Simulation summary

## CsRb5Br6 (C2/m, No. 12)
r2SCAN+rVV10 results
ΔE(VB1–VB2): 0.00 eV

## Tb3NS3 (Pnma, No. 62)
DFT-r2SCAN results
ΔE(VB1–VB2): 0.00 eV

## C8H18BrNO2SZn (P-1, No. 2)
r2SCAN+rVV10 results
ΔE(VB1–VB2): 0.09 eV

## C4H6ClN3O4 (P21/c)
r2SCAN+rVV10 results
ΔE(VB1–VB2): 0.00 eV

## indium gallium zinc oxide (Cmcm, No. 63)
DFT-r2SCAN results
ΔE(VB1–VB2): 0.07 eV

## Ba4CeS6 (R-3c)
r2SCAN+rVV10 results
ΔE(VB1–VB2): 0.00 eV

## silver tetrafluoroaurate (I4/mcm, No. 140)
DFT-r2SCAN results
ΔE(VB1–VB2): 0.00 eV

## Ag2AsHSe4 (P1, No. 1)
DFT-r2SCAN results
ΔE(VB1–VB2): 0.41 eV